Calculated properties

Task: estimate the DFT-r2SCAN result for a neutral La vacancy in LaAlO3 (space group I4/mcm) (La-rich).
Answer: unrelaxed formation energy E_f 14.87 eV

Task: estimate the r2SCAN+rVV10 with HSE06 band edges result for Pb on Bi's site in Bi2Se2S (space group Pnma) (site 4c at 0.01 0.25 0.17, in the growth that favours it most).
Answer: formation energy ΔEf with the Fermi level at the center of the bandgap 0.18 eV

Q: What does r2SCAN+rVV10 with HSE06 band edges give for Te on the Cd site in MgCd2Te3 (space group Cc) (site 4a at 0.0 0.42 0.0)?
A: The (2+/+) CTL above the VBM is 0.23 eV, the (2+/+) CTL below the CBM is 1.92 eV, the (+/0) CTL above the VBM is 0.65 eV, the (+/0) CTL below the CBM is 1.50 eV, the (0/−) CTL above the VBM is 1.46 eV and the (0/−) CTL below the CBM is 0.69 eV.

Q: What does r2SCAN+rVV10 give for a neutral missing O atom in CH3CsN2O (space group P212121) (O-rich)?
A: The unrelaxed formation energy E_f is 4.72 eV and the change in total magnetic moment is 0.0 μ_B.

Task: estimate the DFT-r2SCAN result for Y2Hf2N3(1 0 0) surface (space group C2/m) (top layer half a plane of Y, then N).
Answer: WF 1.80 eV

Q: What does r2SCAN+rVV10 give for InIBr4 (space group C2/c)?
A: The area-normalized exfoliation energy is 7.3 meV Å⁻², the E_exf is 33 meV atom⁻¹ and the exfoliation energy relative to a lower-energy bulk stacking is 12.1 meV Å⁻².

Q: What does DFT-r2SCAN give for the (11-21) surface of HfPtAl (space group P-62m) (ending in 2 Pt over 2 Hf)?
A: The WF is 4.25 eV.

Task: estimate the r2SCAN+rVV10 result for 1T-vanadium(IV) sulfide(10-12) surface (space group P-3m1) (top layer S, then V).
Answer: azimuthally averaged tensile surface stress 0.5 N/m